DFT results

r2SCAN run on InPaO4 [P2/c, #13] finished: clamped-ion permittivity ε_∞ computed with the r2SCAN functional = 5.18
G0W0 from r2SCAN run on CaMgZnAs2 [P3m1, #156], start: r²SCAN finished: lowest direct E_g^QP (G0W0 from r2SCAN) = 1.76 eV, G₀W₀/r²SCAN gap difference E_g(direct) − E_g(fundamental) = 0.00 eV